Computed values

When rhombohedral BiAsTeSe2 in R3m is calculated with r2SCAN+rVV10, the bulk modulus is 35 GPa.
When monoclinic La3Pd2Ge4 in C2/m is calculated with r2SCAN, the bulk modulus is 85 GPa.
We ran r2SCAN on MgMnMo2N4 in P2/c and found that its bulk modulus is 255 GPa.
We ran r2SCAN+rVV10 on monoclinic CuOF2 in C2/m and found that its bulk modulus is 29 GPa.
When tetragonal W2FeB2 in P4/mbm is calculated with r2SCAN, the bulk modulus is 318 GPa.
When monoclinic C12HNF10 in C2 is calculated with r2SCAN+rVV10, the bulk modulus is 18 GPa.
We ran r2SCAN on monoclinic Ca2AuP2 in C2/m and found that its bulk modulus is 67 GPa.
When tetragonal TiNb2Mo5 in I4/mmm is calculated with r2SCAN, the bulk modulus is 228 GPa.
When trigonal HfNb3Ga2C2 in P3m1 is calculated with r2SCAN, the bulk modulus is 180 GPa.
We ran r2SCAN on CoRh6Ir in P4/mmm and found that its bulk modulus is 275 GPa.
We ran r2SCAN on tetragonal TaPd2Pt in I4/mmm and found that its bulk modulus is 248 GPa.
We ran r2SCAN on tetragonal CuO in P4_2/mmc and found that its bulk modulus is 167 GPa.
We ran r2SCAN on orthorhombic Pd3Pt2Zn in Cmmm and found that its bulk modulus is 203 GPa.
We ran r2SCAN on hexagonal SrCo2In9 in P6/mmm and found that its bulk modulus is 64 GPa.
We ran r2SCAN+rVV10 on monoclinic C6H10N3O11P2Tb in C2/c and found that its bulk modulus is 34 GPa.
When orthorhombic SiSeS in Ima2 is calculated with r2SCAN+rVV10, the bulk modulus is 16 GPa.
We ran r2SCAN on Ti4GeSi7 in I212121 and found that its bulk modulus is 146 GPa.
When tetragonal La2TiPdAs2O2 in P-4m2 is calculated with r2SCAN, the bulk modulus is 87 GPa.
When K2TlPaSe4 in P2/m is calculated with r2SCAN+rVV10, the bulk modulus is 30 GPa.
We ran r2SCAN on SrYPt4Si4 in P4mm and found that its bulk modulus is 142 GPa.
We ran r2SCAN on ScZrW4 in F-43m and found that its bulk modulus is 207 GPa.
When huntite-type TbAl3(BO3)4 is calculated with r2SCAN, the bulk modulus is 206 GPa.
We ran r2SCAN on Zr2BS MAX phase and found that its bulk modulus is 148 GPa.
When triclinic GaPOS3 in P1 is calculated with r2SCAN, the bulk modulus is 28 GPa.
When cubic ye'elimite (Ca4Al6O12(SO4)) is calculated with r2SCAN, the bulk modulus is 96 GPa.
When Sc3MoMn8 in P1 is calculated with r2SCAN, the bulk modulus is 72 GPa.
We ran r2SCAN+rVV10 on monoclinic Sc5SiTe5 in C2/m and found that its bulk modulus is 60 GPa.
When orthorhombic ZrBi in Cmcm is calculated with r2SCAN, the bulk modulus is 89 GPa.
When tetragonal Ca2ZrPt4Ga3 in P-4m2 is calculated with r2SCAN, the bulk modulus is 118 GPa.
We ran r2SCAN on tetragonal Zr5Fe2Pt in I4/mcm and found that its bulk modulus is 119 GPa.
When triclinic Mg3Fe3(PO4)4 in P1 is calculated with r2SCAN+U, the bulk modulus is 79 GPa.
When triclinic GaSe2 in P-1 is calculated with r2SCAN+rVV10, the bulk modulus is 22 GPa.